{"compound": "hydroxylated monoclinic HfO2(-111), with 2.3 terminal OH and 2.3 bridging OH per nm²", "system": "surface Hf atom (bonded to 6 O, and to I of the adsorbate; 1.8 Å below the adsorbate-free surface's top heavy atom; one of 2 alike) beside intact adsorbed SiI4, coverage 0.76 per nm²", "method": "r²SCAN+rVV10", "remark": "partly dissociated, with a bond stretched by over 18%; at best metastable, as a reacted form is lower", "shortest Hf–O bond [Å]": 2.02, "longest Hf–O bond length [Å]": 2.25, "surface–adsorbate Hf–I bond length [Å]": 3.23}